Calculated properties

r²SCAN gives ZrTi4Mn5 (P4/mmm) a site moments (Zr) of -0.66 μB.
r²SCAN predicts that Sr2Pd (Pnma) has a shear modulus of 9.5 GPa, a Young's modulus of 25.6 GPa, a Poisson ratio of 0.36, a density of 4.77 g/cm³, a hydrostatic bulk modulus of 29.6 GPa and a universal anisotropy index of 2.1.
r²SCAN predicts that Na2CrHfS4 (P2/m) has a sizes of spin moments (with spin-orbit coupling, Cr) of 3.38 μB.
r²SCAN gives barium sulfate (P21/c) an elastic constant (C11) of 129 GPa, an elastic constant (C12) of 33.0 GPa, an elastic constant (C13) of 30.8 GPa, an elastic constant (C22) of 104 GPa, an elastic constant (C23) of 36.3 GPa and an elastic constant (C33) of 96.2 GPa.
r²SCAN predicts that Hf3Mn2Al (P4/mmm) has a permittivity at 633 nm (ε1) of 21 and a permittivity at 633 nm (ε2) of 25.
r²SCAN gives BaMgRhIn2 (P4/mmm) a nearest neighbours (Mg–Rh) of 2.54 Å, a nearest neighbours (Rh–In) of 2.59 Å and a nearest neighbours (Ba–In) of 3.63 Å.
r²SCAN gives Y2InGe2 (Cmmm) a mean Bader charge (Y) of 1.56 e, a mean Bader charge (In) of -0.79 e and a mean Bader charge (Ge) of -1.16 e.
r²SCAN gives Ta3Mo4Cr (P4/mmm) a colour CIELAB (L*) of 82, a colour CIELAB (a*) of 0.00, a colour CIELAB (b*) of 4 and a colour CIELAB (C*) of 4.
r²SCAN+rVV10 gives RbLiGeBr4 (P21/m) a hole mass (at 4° from a) of 1.4 m_e, a hole mass (along b) of 3.1 m_e and a hole mass (at 4° from the normal to the ab plane) of 9.0 m_e.
r²SCAN predicts that Ca2PdZn2 (C2/c) has a reflectance (450 nm) of 55 %, a reflectance (550 nm) of 67 %, a reflectance (633 nm) of 72 % and a reflectance (650 nm) of 73 %.
r²SCAN predicts that Cs2RbKV2O7 (C2/m) has a mean electron mass of 4.20 m_e.
r²SCAN+U shifted to the HSE06 gap predicts that BiNiO4 (I41md) has a refractive index at 589 nm (across c) of 2.83 and a refractive index at 589 nm (along c) of 4.31.